Computed values

With r2SCAN, we obtain for ThCoSiC in P4/nmm an electrons per atom (filled shells, Th 6d) of 2.4, an electrons per atom (filled shells, Th 5f) of 0.6, a band centre from the Fermi level (filled shells, Th 5f) of -2.03 eV, an electrons per atom (filled shells, Co 3d) of 8.0, a band centre from the Fermi level (filled shells, Co 3d) of -1.98 eV and an electrons per atom (filled shells, Si 3p) of 2.7.
Calculations on Ca2Pd4Sb3 in Cmce with r2SCAN yield a plasma frequency of 3.36 eV, a rms Fermi velocity of 5.29 ×10⁵ m/s, a resistivity times mean free path of 25.4 ×10⁻¹⁶ Ω m², a lowest plasma frequency of 3.12 eV, a highest plasma frequency of 3.66 eV and a resistivity times mean free path along best axis of 22.3 ×10⁻¹⁶ Ω m².
With r2SCAN+rVV10, we obtain for C8H7N3 in P2_1/c a nearest neighbours (H–N) of 1.02 Å, a nearest neighbours (C–H) of 1.08 Å, a nearest neighbours (C–N) of 1.29 Å and a nearest neighbours (C–C) of 1.38 Å.
With r2SCAN, we obtain for Ti4Fe3Pd in P4/mmm a field gradient Vzz (Ti) of -0.54 ×10²¹ V/m², a field gradient's asymmetry (Ti) of 0.70, a quadrupole coupling size (Ti) of 3.25 MHz, a highest NQR line (Ti) of 0.659 MHz, a field gradient Vzz (Pd) of 0.45 ×10²¹ V/m² and a field gradient's asymmetry (Pd) of 0.00.